Simulation summary

crystal & symmetry & case & theory & remark & result \\
\hline
ZrAu3 & Pmmn & - & r2SCAN, intrinsic part, bands filled at 300 K & - & spin Hall conductivity in r2SCAN 370 ħ/e S/cm; spin Hall conductivity in r2SCAN with the spin along its own flow 114 ħ/e S/cm \\
Ag2InAlTe4 & Pmn21 & (110) surface & DFT-r2SCAN & - & surface energy 0.24 J/m2 \\
rhombohedral ThMo$_6$Se$_8$ & R-3 & gap: HSE06, wavelength: 1550, thickness: 500 & r2SCAN+rVV10 with independent particles and HSE06's gap, where absorption reaches 1 per μm & by direct transitions alone, 0.20 eV above the indirect gap & photon energy at which absorption reaches 1 per μm 1.40 eV \\
cubic KSrSi$_2$O$_6$ & Fm-3m & - & DFT-r2SCAN & - & root-mean-square Fermi velocity 2.59 10⁵ m/s; plasma frequency along a 2.61 eV; plasma frequency along b 2.61 eV; plasma frequency along c 2.61 eV \\
LaPa7O19 & R3m & - & HSEsol & - & net magnetic moment 0.00 μB/atom \\
tetragonal Sc$_2$CoGa$_2$Al$_{10}$ & P4/mmm & - & DFT-PBEsol & - & net magnetic moment 0.00 μB/atom \\
tetragonal CsCoO$_2$ & I-42d & - & r2SCAN+U & - & net magnetic moment 0.00 μB/atom \\
trigonal LiYMg$_{18}$Se$_{20}$ & P3m1 & - & r2SCAN+rVV10 & - & volume 20.7 Å³/atom \\
tetragonal CrIr$_2$O$_6$ & P4$_2$/mnm & - & r2SCAN+U & - & formation energy -1.42 eV/atom \\
(112) tetragonal Pt$_2$AlSi$_3$ surface & P-4m2 & - & DFT-r2SCAN & - & surface energy 1.38 J/m2 \\
tetragonal Pt$_5$AlI$_2$ & I4/mmm & - & r2SCAN+D4 & - & calculated band gap 0.00 eV \\
rhombohedral Sc$_2$MgTiB$_4$N$_2$ & R-3m & - & DFT-r2SCAN & - & resistivity at 300 K of a square wire 8 nm wide in r2SCAN, with any correction for spin-orbit coupling 25.7 μΩ cm; Drude lifetime of the electrons at 300 K in r2SCAN, with any correction for spin-orbit coupling 23.3 fs; phonon-limited resistivity at 77 K by Ziman's formula in r2SCAN, with any correction for spin-orbit coupling 0.59 μΩ cm; plasma energy in r2SCAN, with any correction for spin-orbit coupling 3.20 eV; rise of the phonon-limited resistivity with temperature at 300 K 0.536 % per K; ratio of the highest to the lowest resistivity by direction in r2SCAN, with any correction for spin-orbit coupling 16.77 \\
LiCu12Al16 & I-43m & - & DFT-PBEsol & - & volume 13.7 Å³/atom \\
tetragonal Mg$_4$NiO$_5$ & I4/mmm & temperature: 300, grain: 20 & Boltzmann equation in PET-OMat, on a structure that the potential relaxed and DFT didn't & - & mean lattice thermal conductivity at 300 K by the Boltzmann equation in a learned potential 21.33 W/(m K); lattice thermal conductivity in its best direction at 300 K by the Boltzmann equation in a learned potential 23.68 W/(m K); lattice thermal conductivity in its worst direction at 300 K by the Boltzmann equation in a learned potential 16.65 W/(m K); ratio of the best direction's lattice thermal conductivity to the worst's at 300 K by the Boltzmann equation in a learned potential 1.42; mean lattice thermal conductivity with one isotope of each element at 300 K by the Boltzmann equation in a learned potential 22.58 W/(m K); mean width of the phonons, as a share of their frequency, at 300 K by the Boltzmann equation in a learned potential 1.15 % \\
tetragonal GaSiSb & P4$_1$2$_1$2 & - & r2SCANh & - & calculated least direct gap 1.83 eV; calculated band gap with spin-orbit coupling 1.57 eV; density 4.66 g/cm³; energy above competing phases 153 meV/atom \\
chalcopyrite magnesium germanium phosphide & - & - & DFT-r2SCAN & - & electronic permittivity by r2SCAN 8.38 \\
cubic Tl$_2$Si$_2$O$_5$ & Fm-3m & - & G0W0 from r2SCAN (with r2SCAN's spin-orbit coupling added) & - & calculated least direct gap by G0W0 with spin-orbit coupling 5.40 eV; calculated excess of the least direct gap over the band gap by G0W0 with spin-orbit coupling 0.00 eV \\
(11-23) hexagonal KBaBi surface & P6$_3$/mmc & - & DFT-r2SCAN & - & surface energy 0.41 J/m2 \\
WTe2 & P63/mmc & temperature: 600, bands: hse06, carriers: holes, doping: 19 & strained cells' stresses (r2SCAN+rVV10) & - & longitudinal modulus, as AMSET was given it 84 GPa \\
orthorhombic SrCu$_2$O$_3$ & Cmmm & - & r2SCAN+U & - & largest atomic moment 0.59 μB; magnetisation 0.00 T; lead of parallel spins over the best other order -167 meV per magnetic atom \\
orthorhombic InAlF$_4$ & Imma & - & an optimally tuned hybrid (PBE-based, with a spin-orbit correction) & - & calculated excess of the least direct gap over the band gap, by the optimally tuned hybrid 0.14 eV \\
rhombohedral CaIn$_2$As$_2$Se$_2$S$_2$ & R-3m & - & HSE06 with spin-orbit coupling & - & band gap by HSE06 with spin-orbit coupling 0.00 eV; inversion energy by HSE06 (negative if inverted) -0.09 eV \\
NaReN2 & P63/mmc & - & DFT-r2SCAN & - & net magnetic moment 0.00 μB/atom \\
BaCu2O & P4/nmm & - & DFT-r2SCAN & - & formation energy -1.13 eV/atom \\
orthorhombic NbGaSi & Cmcm & spin-orbit: if heavy & phonons alone in r2SCAN, at 300 K & - & phonon-limited resistivity at 300 K 17.07 μΩ cm; mean free path of electrons at 300 K in r2SCAN, with any correction for spin-orbit coupling 15.2 nm \\
CaV2O6 & C2/c & - & r2SCAN+U & - & density 2.64 g/cm³; energy above competing phases 16 meV/atom \\
tetragonal Ga$_2$SiPo & I-42d & - & DFT-HSE06 & - & calculated least direct gap 0.91 eV \\
rhombohedral AgScSeS & R3m & - & r2SCAN+rVV10 & - & net magnetic moment 0.00 μB/atom \\
orthorhombic MgZnSb$_2$ & P2$_1$2$_1$2$_1$ & - & r2SCAN+rVV10 & - & density 5.32 g/cm³; cohesive energy 2.47 eV/atom \\
tetragonal Sn(BF$_4$)$_2$ (tin(II) tetrafluoroborate) & P4/nnc & - & HSE06+D3 & - & calculated band gap 7.14 eV \\
cubic Zr$_3$Nb$_{13}$ & Pm-3m & - & DFT-r2SCAN & - & density 8.16 g/cm³; cohesive energy 6.22 eV/atom; states at Fermi level 1.608 per eV per atom \\
monoclinic La$_8$As$_2$O$_8$Se & C2/m & - & r2SCAN+rVV10 with the gap of HSE06, with independent particles & - & film's extinction coefficient k at 193 nm 1.22; film's refractive index n at 193 nm 2.05 \\